{"formula": "RhPd2", "sg": "#164", "xc": "r2SCAN", "lattice constant a [Å]": 2.741, "lattice constant c [Å]": 6.684}
{"formula": "defect chalcopyrite cadmium indium telluride", "case": "Sb at the Cd position, 1 in 5", "xc": "r2SCAN", "lattice constant a [Å]": 6.364, "lattice constant c [Å]": 12.73, "average distance from the impurity site to the 4 nearest atoms [Å]": 3.014, "lattice volume change on a per-atom basis [%]": 1.208}
{"formula": "GaAl3O6", "sg": "#8", "case": "N at the O position (site 1 of 6), 1 in 18", "xc": "PBEsol", "lattice constant a [Å]": 11.99, "unit cell dimension b [Å]": 2.964, "lattice constant c [Å]": 5.691, "average distance from the impurity site to the 3 nearest atoms [Å]": 1.907, "lattice volume change on a per-atom basis [%]": 0.892}
{"formula": "HfNbC2", "sg": "#166", "xc": "r2SCAN", "lattice constant a [Å]": 3.214, "lattice constant c [Å]": 15.81}
{"formula": "MgLiSn", "sg": "F-43m", "xc": "PBEsol", "lattice constant a [Å]": 6.357, "density [g/cm3]": 3.877, "mean nearest-neighbour (NN) spacing [Å]": 2.753, "shortest interatomic distance d_min [Å]": 2.753}
{"formula": "LiMgPdSn-type VFeCoSi", "xc": "PBE", "lattice constant a [Å]": 5.649}
{"formula": "SrMg2 Laves phase", "xc": "PBE", "lattice constant a [Å]": 6.484, "lattice constant c [Å]": 10.34, "experiment": "a = 6.43, c = 10.47 Å (C14 (MgZn2 type))"}
{"formula": "Al4P2AsSb", "sg": "P-42m", "xc": "PBE", "lattice constant a [Å]": 5.738, "lattice constant c [Å]": 5.747}
{"formula": "SnSi2O6", "sg": "#5", "xc": "PBEsol", "lattice constant a [Å]": 9.200, "unit cell dimension b [Å]": 4.865, "lattice constant c [Å]": 5.680}
{"formula": "Sr2CN2Cl2", "sg": "#12", "case": "S at the N position, 12.5% S", "xc": "PBEsol", "lattice constant a [Å]": 9.648, "unit cell dimension b [Å]": 4.296, "lattice constant c [Å]": 7.315, "mean separation between the doped site and its nearest neighbour (NN) [Å]": 1.721, "lattice volume change on a per-atom basis [%]": 3.627}
{"formula": "Na2LiN3O6", "sg": "#44", "xc": "PBEsol", "lattice constant a [Å]": 5.275, "unit cell dimension b [Å]": 10.34, "lattice constant c [Å]": 5.412, "density [g/cm3]": 2.148, "mean nearest-neighbour (NN) spacing [Å]": 1.539, "shortest interatomic distance d_min [Å]": 1.260}
{"formula": "In3GaAl2As6", "sg": "#156", "xc": "PBEsol", "lattice constant a [Å]": 4.143, "lattice constant c [Å]": 20.51}
{"formula": "K2Ba3Sr3", "sg": "#160", "xc": "PBE", "lattice constant a [Å]": 7.074, "lattice constant c [Å]": 34.65, "density [g/cm3]": 2.498, "mean nearest-neighbour (NN) spacing [Å]": 4.301, "shortest interatomic distance d_min [Å]": 4.291}
{"formula": "TaNbC2", "sg": "#187", "case": "W at the Ta position, 1 in 8", "xc": "PBEsol", "lattice constant a [Å]": 3.670, "lattice constant c [Å]": 4.384, "average distance from the impurity site to the 5 nearest atoms [Å]": 2.116, "lattice volume change on a per-atom basis [%]": -0.547}
{"formula": "GaSc4Al2N7", "sg": "#107", "case": "C at the N position (site 7 of 7), 7.14% C", "xc": "PBE", "lattice constant a [Å]": 3.138, "lattice constant c [Å]": 30.27, "average distance from the impurity site to the 6 nearest atoms [Å]": 2.218, "lattice volume change on a per-atom basis [%]": 0.904}
{"formula": "zinc blende mercury(II) selenide", "xc": "PBE", "lattice constant a [Å]": 6.271, "density [g/cm3]": 7.530, "mean nearest-neighbour (NN) spacing [Å]": 2.715, "shortest interatomic distance d_min [Å]": 2.715, "experiment": "a = 6.08 Å (zincblende), density = 8.3 g/cm³ (tiemannite)"}
{"formula": "anti-CdI2-type ditantalum carbide", "case": "P at the C position, 1 in 9", "xc": "PBEsol", "lattice constant a [Å]": 3.132, "lattice constant c [Å]": 4.946, "average distance from the impurity site to the 6 nearest atoms [Å]": 2.339, "lattice volume change on a per-atom basis [%]": 2.664}
{"formula": "FeB-type lanthanum monosilicide", "sg": "#62", "case": "In at the Si position, 25% In", "xc": "LDA", "lattice constant a [Å]": 8.392, "unit cell dimension b [Å]": 4.066, "lattice constant c [Å]": 6.052, "average distance from the impurity site to the 2 nearest atoms [Å]": 2.666, "lattice volume change on a per-atom basis [%]": 6.258}
{"formula": "MoWS2Se2", "sg": "P3m1", "case": "N substituting for Se (next to 3 Mo), 1 in 8", "xc": "PBE+D3(BJ)", "lattice constant a [Å]": 3.195, "lattice constant c [Å]": 12.39, "average distance from the impurity site to the 3 nearest atoms [Å]": 1.998, "lattice volume change on a per-atom basis [%]": -1.666}
{"formula": "TiPb2S6", "sg": "#164", "case": "Al at the Pb position, 1 in 8", "xc": "PBE+D3(BJ)", "lattice constant a [Å]": 3.664, "lattice constant c [Å]": 16.45, "average distance from the impurity site to the 6 nearest atoms [Å]": 2.441, "lattice volume change on a per-atom basis [%]": -3.776}
{"formula": "W3GeSi5", "sg": "#44", "xc": "PBE", "lattice constant a [Å]": 3.251, "unit cell dimension b [Å]": 9.762, "lattice constant c [Å]": 7.937, "density [g/cm3]": 10.08, "mean nearest-neighbour (NN) spacing [Å]": 2.607, "shortest interatomic distance d_min [Å]": 2.594}
{"formula": "In2NAs", "sg": "#115", "case": "Si at the As position, 1 in 8", "xc": "PBEsol", "lattice constant a [Å]": 3.853, "lattice constant c [Å]": 5.665, "average distance from the impurity site to the 4 nearest atoms [Å]": 2.546, "lattice volume change on a per-atom basis [%]": -0.212}
{"formula": "A15 Nb3Ga", "sg": "Pm-3n", "case": "Al substituting for Ga, 1 in 8", "xc": "PBEsol", "lattice constant a [Å]": 5.122, "average distance from the impurity site to the 12 nearest atoms [Å]": 2.866, "lattice volume change on a per-atom basis [%]": 0.164}
{"formula": "YScInN3", "sg": "#47", "xc": "PBE", "lattice constant a [Å]": 3.347, "unit cell dimension b [Å]": 4.738, "lattice constant c [Å]": 9.945}